Computed values

DFT (r2SCAN) predicts that an As dopant on a Ru site in CsCl-type ruthenium monoaluminide (x_As = 6.25%) has a unit-cell parameter a of 2.992 Å, a mean distance between the dopant and its 8 nearest neighbours of 2.728 Å and a relative change in volume per atom of 1.041 %.
B3LYP gives a Ta dopant on a Sn site in stannite-type copper zinc tin sulphide (1 out of 4) (remark: doubtful) a net spin magnetic moment per cell of 0.000 μB and a maximum local spin moment of 0.000 μB.